First-principles data

Compound & System & Method & Remark & Spacing between cation layers 1 and 2 (counted from the surface, mean of both faces) [Å] & Spacing between cation layers 2 and 3 (counted from the surface, mean of both faces) [Å] & Spacing between cation layers 3 and 4 (counted from the surface, mean of both faces) [Å] & Spacing between cation layers 4 and 5 (counted from the surface, mean of both faces) [Å] \\
\hline
isolated slab with 8 metal-atom layers built from bulk P21/c ZrO2 in the (110) orientation & 3 HCl adsorbed on each surface per 39 Å² cell & r²SCAN+rVV10 & not checked against measurements & 1.624 & 2.048 & 1.572 & 2.083 \\